First-principles data

InMe3 adsorbed on Si(111), with one CH3 on each top Si atom, associative (non-dissociative) adsorption at 0.87 nm⁻² | r²SCAN+rVV10 | minimum non-bonding separation of adsorbate In from surface C: 3.07 Å